Computed values

Q: What does r2SCAN + Boltzmann transport with a constant mean free path give for tetragonal Al2BLaRu2 (space group P4/mmm) (r2SCAN-optimized geometry) (remark: this method missed its lab check)?
A: The normal Hall coefficient at 295 K (low field along a, negative for n-type conduction) is 8.68 ×10⁻¹⁰ m³/C, the weak-field ordinary Hall constant at 295 K for a c-axis field (positive if hole-like) is 1.61 ×10⁻¹⁰ m³/C and the ordinary RH at 295 K (low-field limit, directional average, negative if electron-like) is 6.32 ×10⁻¹⁰ m³/C.

Task: estimate the rev-vdW-DF2 result for SiFI2 on Si-terminated NbSi2(10-12) (remark: some starts fell apart, so it may be short-lived).
Answer: net QTAIM charge on the adsorbate -0.43 e, adsorbate-induced work function change, one adsorbate per 1.53 nm² 0.12 eV and maximum harmonic vibrational wavenumber of the adsorbate 797 cm^-1

Task: estimate the DFT-r2SCAN result for the P_N–N_i center in GaN (defect charge of -1) (remark: such values missed their lab check, which had only other elements).
Answer: initial-state shift in Ga 2p core-electron binding energy (ΔCEBE) from its perfect-crystal value, for a single atom 2.0 Å from the defect center -0.51 eV, initial-state shift in Ga 2p core-electron binding energy (ΔCEBE) from its perfect-crystal value, for a single atom 2.2 Å from the defect center -0.55 eV, initial-state shift in Ga 2p core-electron binding energy (ΔCEBE) from its perfect-crystal value, for a single atom 2.5 Å from the defect center -0.41 eV, initial-state shift in Ga 2p core-electron binding energy (ΔCEBE) from its perfect-crystal value, for a single atom 2.6 Å from the defect center -0.64 eV, initial-state shift in Ga 2p core-electron binding energy (ΔCEBE) from its perfect-crystal value, for a single atom 2.7 Å from the defect center -0.36 eV and initial-state shift in Ga 2p core-electron binding energy (ΔCEBE) from its perfect-crystal value, for a single atom 3.4 Å from the defect center -0.28 eV

Q: What does DFT-PBEsol give for polar orthorhombic (Pca21) HfO2 with Al on 12.5% of the cation sites, Ge on 6.25% of the cation sites and compensating vacancies on 3.12% of the O sites (stress-free, one quasi-random Hf26Al4Ge2O62 cell) (remark: the polar phase is strongly distorted; the cell is held, and may deform if free)?
A: The one third of the trace of the static dielectric tensor at fixed strain is 28.3, the static dielectric tensor component ε11 at fixed strain, with 1 along the long axis a is 28.5, the constant-strain static dielectric constant, b-axis component is 30.6 and the ε33^S (static, polar axis c) is 26.0.